Computed values

HCl/Si(100) at a coverage of 3.4 HCl per nm² (starting from the clean p(2×2) buckled-dimer surface), recoil ejection of H from the surface, H atom 0.52 Å below the topmost atom, with 1 H-Si bond to the surface, recoil along the outward surface normal, 1.18 nm² cell, 0 K by r²SCAN => length of its H-Si bond to the surface (before the kick) 1.49 Å, Bader charge of the kicked H (before the kick) -0.60 e